Simulation summary

substitutional Ru on the Al sublattice at the Al3Sc(111)/N-terminated wurtzite AlN(000-1) coincidence interface, lowest-energy site, one solute atom per 1.16 nm², 4:13 surface unit cell match, twist angle 13.9°, AlN strain 3.2% and 3.2% / r²SCAN (remark: an idealized interface, with no sites tried inside the AlN) / shortest Ru-Al distance from the solute 2.43 Å / shortest Ru-Sc distance from the solute 2.73 Å / Bader charge of the Ru solute -4.30 e / Voronoi volume of the Ru solute 14.0 Å³